{"formula": "decomposition of surface-bound CH₃CHC(O)CHCHCCH to surface-bound CH₂CHC(O)CHCHCCH and hydrogen adatom on Mo(110)", "xc": "r2SCAN+rVV10//rev-vdW-DF2", "remark": "not checked against measurements", "reaction energy (each species adsorbed separately) [eV]": -0.68}
{"formula": "gas-phase ligand exchange between GeCl₄ and Al(CH₃)₃ to form GeCl₃CH₃ and Al(CH₃)₂Cl", "xc": "ωB97X-D3(BJ)", "Ge-C distance (new bond in the first product) [Å]": 1.92, "Ge-C Mayer bond order (new bond in the first product)": 1.09, "Hirshfeld charge on the Ge in the first product [e]": 0.43, "Al-Cl distance (new bond in the second product) [Å]": 2.11, "Al-Cl Mayer bond order (new bond in the second product)": 1.14, "Hirshfeld charge on the Al in the second product [e]": 0.58}
{"formula": "gas-phase reaction FeCpEt(CO)2 → FeEt(CO)2 + Cp", "xc": "a collision-limit estimate on r2SCAN-D4//PBE0-D3(BJ)", "remark": "not checked against measurements", "log10 of an upper bound on the high-pressure rate constant in s⁻¹ (200 °C)": -13.8, "log10 of an upper bound on the high-pressure rate constant in s⁻¹ (300 °C)": -7.8, "log10 of an upper bound on the high-pressure rate constant in s⁻¹ (400 °C)": -3.6}
{"formula": "In-doped wurtzite AlN with In on 8.33% of cation sites", "case": "(0001) thin film under -1% biaxial strain, one quasirandom Al₄₄In₄N₄₈ supercell", "xc": "LDA", "remark": "the same calculation in r2SCAN+rVV10 missed its lab check", "electromechanical coupling kt² [%]": 5.4}
{"formula": "m-HfO₂", "case": "Si incorporated on the Hf sublattice, charge state 0, optimized geometry with off-center Si, 1E20 defects/cc, directional average", "xc": "HSE06 (partly with r2SCAN force constants) + T-matrix and Boltzmann transport", "remark": "the same calculation in r2SCAN missed its lab check; the host's anharmonic force constants fit less well than usual", "reduction of the lattice thermal conductivity at 300 K [%]": 26, "added thermal resistivity at 300 K [m K/kW]": 27}
{"formula": "single gas-phase pair of neutral Be and Zn atoms", "case": "lowest-energy electronic solution found, classical scattering integral over the repulsive part of the pair potential, energy as ECM", "xc": "scalar-relativistic CCSD(T)", "remark": "not checked against measurements; less sure, as one determinant describes the pair poorly", "momentum-transfer cross section (at 100 eV) [Å²]": 1.80, "momentum-transfer cross section (at 300 eV) [Å²]": 0.952, "momentum-transfer cross section (at 1000 eV) [Å²]": 0.397, "momentum-transfer cross section (at 3000 eV) [Å²]": 0.156}
{"formula": "amorphous form of InGaZnO₄", "case": "In atom (bonded to 6 O; 3.88 Å from the defect) at an O vacancy holding two H (charge +2; as one H on metal and a hydroxyl; the missing O was bonded to 1 Ga and 3 Zn; nearest metals Zn at 1.8 Å, Zn at 1.9 Å, Zn at 2.7 Å, Ga at 3.1 Å and In at 3.4 Å)", "xc": "r²SCAN", "remark": "not checked against measurements; a learned potential made the glass; without the cell's charged background, about 0.2 eV higher per unit of positive charge; with the core hole its sign may differ", "initial-state In 1s binding-energy shift (relative to its element's mean in the defect-free film) [eV]": -0.12, "initial-state In 1s binding-energy shift (relative to the same atom without the defect) [eV]": -0.06}
{"formula": "bare Ge(100), with buckled dimers (p(2×2))", "case": "removal of one surface atom as Ge(g), 1.28 nm² cell", "xc": "r2SCAN+rVV10", "remark": "not checked against measurements; an upper bound", "removal energy (at the easiest site found, with any ligands taken from the surface) [eV]": 5.17}
{"formula": "H-terminated Si(100)-(2×1) (one H per dimer atom)", "case": "Cl atom (in Cl2HSi; bonded to Si; one of 2 alike) of the adsorbed product of the step Si-H* + SiHCl3 → Si-SiHCl2* + HCl, θ = 0.85 nm⁻²", "xc": "HSE06 ΔSCF on r2SCAN+rVV10 geometries", "remark": "not checked against measurements; the product may have lower forms", "core-level Cl 2p3/2 binding-energy shift (relative to Cl bonded to Si in gaseous SiHCl3) [eV]": -2.18}
{"formula": "a Si vacancy near the interface of HfO2 on Si(001)", "case": "3.1 Å into the Si from interface 1, the upper (001) face of Si against HfO2, at a site bonded to 4 Si", "xc": "HSE06", "remark": "one site in one model; includes a wider rearrangement of the stack; the carrier is trapped on other atoms nearby; not converged with the cell's size; this method missed its lab check", "transition level above valence band of Si (+2/+1) [eV]": 0.71, "transition level below conduction band of Si (+2/+1) [eV]": 0.42, "transition level above valence band of amorphous HfO2 (+2/+1) [eV]": 2.91, "transition level below conduction band of amorphous HfO2 (+2/+1) [eV]": 2.64}
{"formula": "hydroxyl-bearing (111) face of In₂O₃ (bixbyite structure) with 3.4 OH per nm² in bridging sites", "case": "band of the rock of CH3 bonded to Si (the highest in wavenumber of 3 such; 3 modes per cell) at the reacting site after the step O-H* + SiMe3(NMe2) → O-SiMe3* + HNMe2, cell area 1.8 nm²", "xc": "rev-vdW-DF2", "remark": "such values missed their lab check in r2SCAN+rVV10; the product may have lower forms", "harmonic wavenumber (intensity-weighted mean) [cm-1]": 831}
{"formula": "amorphous SiO2", "case": "reaction Si-O + HF → Si-F + H-O of one molecule with one Si-O bond, at one 1.63 Å bond picked for a low transition state, with the attacked Si bonded to 4 O, and the leaving O to 2 Si at an angle of 125° to the bond, in the product", "xc": "r2SCAN+rVV10", "remark": "a learned potential made the glass", "distance from the attacked Si to the leaving O [Å]": 3.57, "distance from the attacked Si to the molecule's F [Å]": 1.59, "distance from the molecule's F to the transferred H [Å]": 1.81, "distance from the leaving O to the transferred H [Å]": 0.96}
{"formula": "a free-standing (010) film of 6 cation layers cut from antipolar orthorhombic (Pbca) ZrO2", "case": "indexed on a 10.1 × 5.3 × 5.1 Å cell, at +1.5% biaxial strain, bare", "xc": "r2SCAN+rVV10", "remark": "this method missed its lab check", "change from the bulk in the spacing between cation layers 1 and 2 (counted from the surface, mean of both faces) [%]": -4.0, "change from the bulk in the spacing between cation layers 2 and 3 (counted from the surface, mean of both faces) [%]": 0.5, "change from the bulk in the spacing between cation layers 3 and 4 (counted from the surface, mean of both faces) [%]": 0.4}
{"formula": "gas-phase reaction MoCp(CO)2(NO) → MoCp(CO)(NO) + CO", "xc": "a collision-limit estimate on ωB97M-V//PBE0-D3(BJ)", "remark": "not checked against measurements; a ground state's spin is unsure", "log10 of an upper bound on the high-pressure rate constant in s⁻¹ (200 °C)": -3.7, "log10 of an upper bound on the high-pressure rate constant in s⁻¹ (300 °C)": 0.1, "log10 of an upper bound on the high-pressure rate constant in s⁻¹ (400 °C)": 2.8}
{"formula": "B substituting for Al paired with O substituting for N at the 180° domain wall on (101̄0) in wurtzite AlN", "case": "zigzag-type inversion domain wall (IDB*), charge +1, defect occupying (0.333, 0.667, 0) and (-0.333, 0.333, 0) of the non-polar reference cell, one per 93 Å² of wall", "xc": "r2SCAN+rVV10", "shortest bond of O (in its preferred domain) [Å]": 1.84, "Bader charge of O (in its preferred domain) [e]": -1.75}
{"formula": "an adlayer of CH3 on W(110)", "case": "1.14 nm² cell", "xc": "rev-vdW-DF2", "work function (7.0 per nm²) [eV]": 3.59, "mean Bader charge per adsorbate (7.0 per nm²) [e]": -0.51, "work function (8.8 per nm²) [eV]": 3.75, "mean Bader charge per adsorbate (8.8 per nm²) [e]": -0.48, "work function (10.5 per nm²) [eV]": 3.97, "mean Bader charge per adsorbate (10.5 per nm²) [e]": -0.47}
{"formula": "amorphous Si3N4 with 4.3 NH2 and 4.3 NH per nm²", "case": "reaction N-H* + Ru(PhEt)(Et-chd) → N-Ru(Et-chd)(PhEt·H)* (Ru(PhEt)(Et-chd) = (1-ethyl-1,4-cyclohexadiene)(ethylbenzene)ruthenium) at a full inhibitor layer of acetylacetone (enol) (bound by Hacac + NH2* → C5H7O2* + NH3; 3.4 per nm²), less one molecule per cell,, 1.16 nm² cell, gas at 10 Pa", "xc": "transition-state theory on r2SCAN+rVV10", "remark": "not checked against measurements; a higher saddle may lie on the way; its edge-sharing tetrahedra may be unusually reactive; one patch of a glass that a learned potential made; the slab has a lower form; with estimated vibrations", "log10 of the prefactor of the reaction from the adsorbed state in s⁻¹ (250 °C)": 12.6, "log10 of the rate constant of the reaction from the adsorbed state in s⁻¹ (250 °C)": -14.5}
{"formula": "the reaction Ti(NH)Br2* → Ti(HBr)NBr* on N/Ti-terminated TiN(100)", "xc": "harmonic transition-state theory on RPBE//rev-vdW-DF2", "log10 of the forward rate constant in s⁻¹ (200 °C)": -16.9, "log10 of the forward rate constant in s⁻¹ (300 °C)": -11.6, "log10 of the forward rate constant in s⁻¹ (400 °C)": -7.9, "log10 of the backward rate constant in s⁻¹ (300 °C)": 10.6}
{"formula": "Cu(100) with 1/4 ML of substitutional Au in the topmost layer", "xc": "PBEsol", "remark": "the added element's arrangement is assumed", "work function [eV]": 4.83}
{"formula": "the aqueous cleavage of the Si-O bond of Si(OH)3-OPO(OH)2 (a cluster model of phosphosilicate glass) by acid hydrolysis with H3O⁺", "case": "3 further explicit waters, etchant at 1 mol/L, associative path", "xc": "B3LYP-D4/C-PCM", "remark": "this method missed its lab check; probably too high, as the hydronium must stay beside the bond", "Gibbs energy rise at 25 °C (between the two points that set ωB97M-V's barrier) [kJ/mol]": 58.0}
{"formula": "the reaction SiBr2N(CH3)2* → N(CH3)2* + SiBr2* on Si-terminated TiSi(210) (axes b < c < a)", "xc": "rev-vdW-DF2", "N-Si distance in the transition state (breaking bond) [Å]": 2.97, "magnitude of the transition state's imaginary frequency (rigid slab) [cm-1]": 49, "net Bader charge on the adsorbate in the transition state [e]": -0.84, "zero-point correction to the forward barrier [eV]": -0.02}
{"formula": "dissociation of cyclo[CH₂CH₂CH₂CHCH]* into cyclo[CH₂CH₂CHCHCH]* and H* on the Si-terminated (011) surface of MnP-type RhSi (axes b < a < c)", "xc": "rev-vdW-DF2", "C-H distance in the transition state (breaking bond) [Å]": 1.45, "magnitude of the transition state's imaginary frequency (rigid slab) [cm-1]": 650, "net Bader charge on the adsorbate in the transition state [e]": -0.32, "zero-point correction to the forward barrier [eV]": -0.18}
{"formula": "amorphous oxide with a metal composition of In:Ga:Zn = 4:2:3", "case": "Zn atom (bonded to 4 O at 1.92 to 2.11 Å), defect-free quenched configuration #6", "xc": "HSE06 on r2SCAN geometries", "remark": "such values missed their lab check; a learned potential made the glass", "quadrupole coupling C_Q of ⁶⁷Zn [MHz]": 52.0}
{"formula": "formation of [CF₃]⁻ and rearranged [B(CF₃)₂]⁺ from B(CF₃)₃(g) by an electron-impact ion-pair process", "xc": "B2GP-PLYP-D3(BJ)//ωB97X-D3(BJ)", "remark": "not checked against measurements", "thermochemical threshold energy at 0 K [eV]": 8.18}
{"formula": "reaction Al(C2H5)(acac)* → Al(acac)* + C2H5* on Al-terminated θ-CuAl2(001)", "case": "acac: acetylacetonate", "xc": "r2SCAN+rVV10//rev-vdW-DF2", "remark": "this method puts whole depositions too far uphill; the surface itself rearranges", "reaction energy (each species adsorbed separately) [eV]": 0.87}
{"formula": "cubic GaSb", "sg": "#216", "case": "perfect dislocation of pure screw character, Burgers vector 1/2⟨110⟩, line along ⟨110⟩, core structure: shuffle set, in the middle of a six-membered ring, dipole array with cores 21 Å apart", "xc": "r²SCAN", "remark": "the same calculation in HSE06 missed its lab check", "highest filled level above the bulk valence band (with a bulk gap of 0.42 eV) [eV]": 0.09, "lowest empty level above the bulk valence band (with a bulk gap of 0.42 eV) [eV]": 0.28}
{"formula": "0.25 ML O(hcp)/Ru(0001)-(2×2)", "case": "Cl atom (bonded to Zr, and to Ru of the surface; one of 2 alike) of intact adsorbed ZrCl4, θ = 0.99 nm⁻²", "xc": "r2SCAN+rVV10", "bond length Cl-Zr [Å]": 2.55, "bond length Cl-Ru (to the surface) [Å]": 2.48, "height above the adsorbate-free surface's top heavy atom [Å]": 1.3}
{"formula": "an extra Ge atom in amorphous Si3N4", "case": "Fermi level at mid-gap", "xc": "r²SCAN", "remark": "not checked against measurements; a learned potential made the glass; no lower charge was tried; the guest binds to a flaw of the glass in some cells", "most stable charge state [e]": 0.00}
{"formula": "amorphous GaZnO_x (Ga/Zn = 1/1)", "case": "Zn atom (neighbours O at 1.97, 2.01 and 2.11 Å; H at 1.66 Å; nearest metal Zn at 2.64 Å; 1.66 Å from the defect) at interstitial H (charge -1; as H on metal; nearest metals Zn at 1.7 Å, Zn at 1.9 Å, Zn at 2.3 Å, Zn at 2.8 Å and Zn at 3.0 Å)", "xc": "r²SCAN", "remark": "such values missed their lab check; a learned potential made the glass; usually not the lowest form at this charge; includes a lasting rearrangement of the glass", "quadrupole coupling C_Q of ⁶⁷Zn [MHz]": 33.4, "field-gradient asymmetry η": 0.55}
{"formula": "amorphous oxide with a metal composition of In:Ga:Zn = 4:1:1", "case": "no defects introduced", "xc": "r2SCAN with semicore states", "remark": "such values missed their lab check; a learned potential made the glass", "mean size of the quadrupole coupling C_Q of ⁶⁷Zn (highest of 4 quenched samples) [MHz]": 31.6, "scatter (1σ) of the mean size of the quadrupole coupling C_Q of ⁶⁷Zn (over 4 quenched samples) [MHz]": 4.4, "mean size of the quadrupole coupling C_Q of ⁷¹Ga (mean over 4 quenched samples) [MHz]": 17.1, "mean size of the quadrupole coupling C_Q of ⁷¹Ga (lowest of 4 quenched samples) [MHz]": 14.9, "mean size of the quadrupole coupling C_Q of ⁷¹Ga (highest of 4 quenched samples) [MHz]": 19.1, "scatter (1σ) of the mean size of the quadrupole coupling C_Q of ⁷¹Ga (over 4 quenched samples) [MHz]": 1.7}
{"formula": "NiSi2", "case": "(110) surface, fluorite structure, unreconstructed, terrace ending in a whole Si-Ni-Si layer, vicinal to (111), second lowest-energy edge termination in PBEsol at midway chemical potentials, whose least coordinated atom is Ni with 4 neighbours, with 1 fewer Si atom per period than the crystal and its terraces would have", "xc": "LDA on rescaled PBEsol geometries", "remark": "not checked against measurements", "surface energy (chemical potentials midway between the pure elements' limits) [J/m2]": 2.15}
{"formula": "amorphous silicon oxyfluoride (SiOF) whose F atomic fraction is 7% (represented by Si₃₆F₈O₆₈)", "case": "reaction Si-F + H2O → Si-OH + HF of one molecule with one Si-F bond, attack at a single representative 1.58 Å bond, on a four-coordinate Si with F at 1.58 Å and O at 1.60, 1.60 and 1.63 Å, departing F bound to 1 Si", "xc": "transition-state theory on r2SCAN+rVV10", "remark": "not checked against measurements; the glass is a bond-switching model; no tunnelling or back reaction", "log10 of the prefactor in s⁻¹ (including the zero-point term, 25 °C)": 12.9, "log10 of the rate constant in s⁻¹ (once the molecule is beside the bond, 400 °C)": 1.5, "log10 of the rate per bond in s⁻¹ (in equilibrium with the gas at 1 bar, 400 °C)": -1.7, "log10 of the prefactor in s⁻¹ (including the zero-point term, 400 °C)": 12.0, "log10 of the rate constant in s⁻¹ (once the molecule is beside the bond, 900 °C)": 5.7, "log10 of the rate per bond in s⁻¹ (in equilibrium with the gas at 1 bar, 900 °C)": 1.3}